compound & case & method & remark & result \\
\hline
amorphous SiO$_{2}$ surface bearing 4.1 OH per square nanometer & etch step (*O)SiF3 + H2(g) → *OH + SiHF3(g) (H2 breaking the last Si-O back bond; once the site has reacted with 2 HF), at the Si that starts bonded to F at 1.56, F at 1.57, F at 1.57 and O at 1.60 Å, whose 1.60 Å bond breaks, 1.45 nm² cell & r2SCAN+rVV10 & one patch of a glass that a learned potential made; one site of one small amorphous model; the surface is metastable, as it has a lower form; charges from the smooth valence density & Bader charge of the reacting Si atom at the transition state 3.23 e; Bader charge of the reacting O atom at the transition state -1.54 e \\
amorphous Si$_{3}$N$_{4}$ with 4.3 NH$_{2}$ and 4.3 NH per 100 Å² of surface & reaction [C6H4N3]* + HfCl4 → Cl* + [C6H4N3]HfCl3 at a full inhibitor layer of benzotriazole (bound by benzotriazole + NH2* → C6H4N3* + NH3; 3.4 per nm²), 1.16 nm² cell & r2SCAN+rVV10 & one patch of a glass that a learned potential made; the slab has a lower form & Bader charge of the reacting Si atom at the transition state 3.02 e; Bader charge of the reacting N atom at the transition state -0.36 e; Bader charge of the reacting Hf atom at the transition state 2.47 e; Bader charge of the reacting Cl atom at the transition state -0.69 e \\